Ag2RhBr6 (P-31m) | PBEsol+DMFT | largest persistent d-electron local moment in the paramagnet 0.000 μB | largest instantaneous d-shell magnetic moment 1.146 μB
RuMn3S6 (No. 148), neutral Mn vacancy defect (Vac_{Mn}) (site 1 of 2), supercell of 30 atoms | PBEsol+DMFT (remark: not the ground state) | largest persistent d-electron local moment in the paramagnet 2.675 μB | largest instantaneous d-shell magnetic moment 3.022 μB
NiB (nickel monoboride) (No. 63) | PBEsol+DMFT | largest persistent d-electron local moment in the paramagnet 0.024 μB | largest instantaneous d-shell magnetic moment 1.055 μB
Y2CoSi2 (C2/m), (010) surface, 4.1 Å film | PBEsol+DMFT | largest persistent d-electron local moment in the paramagnet 0.321 μB | largest instantaneous d-shell magnetic moment 1.439 μB | QP mass enhancement 1.164
CoPt6Ni5 (No. 65) | PBEsol+DMFT | largest persistent d-electron local moment in the paramagnet 1.360 μB | largest instantaneous d-shell magnetic moment 1.826 μB | QP mass enhancement 1.876
Rb2MnF5 (No. 123) | PBEsol+DMFT (remark: not the ground state) | largest persistent d-electron local moment in the paramagnet 3.915 μB | largest instantaneous d-shell magnetic moment 3.966 μB
Ni5Al3 (No. 65), As at the Al position (As_{Al}) (next to 4 Al and 8 Ni), 1 out of 12 | PBEsol+DMFT | largest persistent d-electron local moment in the paramagnet 0.078 μB | largest instantaneous d-shell magnetic moment 0.984 μB
CrPt (No. 123), (101)-oriented surface, film thickness 13.0 Å | PBEsol+DMFT (remark: not the ground state) | largest persistent d-electron local moment in the paramagnet 3.849 μB | largest instantaneous d-shell magnetic moment 4.024 μB
LaFeO3 (Imma), S substituting for O (5-fold site), 16.7% S | PBEsol+DMFT | largest persistent d-electron local moment in the paramagnet 4.657 μB | largest instantaneous d-shell magnetic moment 4.688 μB
V2Al3, thin (100)-oriented layer, around 9 Å thick, {310} surface in the parent cubic setting | PBEsol+DMFT | largest persistent d-electron local moment in the paramagnet 0.973 μB | largest instantaneous d-shell magnetic moment 2.261 μB | QP mass enhancement 1.567
Y2FeAl4Ga2 (No. 139) | PBEsol+DMFT | largest persistent d-electron local moment in the paramagnet 0.895 μB | largest instantaneous d-shell magnetic moment 1.812 μB | QP mass enhancement 1.647
ordered Sc2Hf0.5Ti0.5O5 (No. 8), neutral antisite Ti on the Sc sublattice (Ti_{Sc}) (site 2 of 4), supercell of 48 atoms | PBEsol+DMFT | largest persistent d-electron local moment in the paramagnet 0.925 μB | largest instantaneous d-shell magnetic moment 1.404 μB